Simulation summary

At the r2SCAN-D4//ωB97X-D3(BJ) level, the gas-phase dissociative ionization e⁻ + YCl2(OEt) → YCl2 + OEt⁺ (rearranged) + 2 e⁻ (remark: not checked against measurements) shows a reaction threshold energy from thermochemistry at 0 K of 11.28 eV.
At the RPBE level, Zn substituting for Al at the Σ5 (310)[001] symmetric tilt grain boundary in CsCl-type NiAl (one solute atom per 0.78 nm²) (remark: not checked against measurements) shows a Δ(2γ_int) per solute atom in the Rice-Wang model, solute at its most stable site on either fracture surface (negative = embrittling) of -0.28 eV.